formula & space group & theory & result \\
\hline
triclinic TlCoCl$_4$ & P$\bar{1}$, no. 2 & r²SCAN+U+rVV10 & field gradient Vzz (Tl) 5.54 ×10²¹ V/m²; field gradient's asymmetry (Tl) 0.65; field gradient Vzz (Co) 15.5 ×10²¹ V/m²; field gradient's asymmetry (Co) 0.20; quadrupole coupling size (Co) 158 MHz; highest NQR line (Co) 33.6 MHz \\
monoclinic FrVTe$_2$ & C2/c, no. 15 & hybrid DFT (HSE06) & theoretical least direct gap 0.80 eV; theoretical band gap with spin-orbit coupling 0.62 eV \\
monoclinic WAl$_3$ & C2/m, no. 12 & DFT (r2SCAN) & states at the Fermi level per eV per atom of its element (W 5d) 0.059; states at the Fermi level per eV per atom of its element (Al 3p) 0.022 \\
triclinic LaMgCo & P$\bar{1}$, no. 2 & DFT (r2SCAN) & formation energy 0.04 eV per atom \\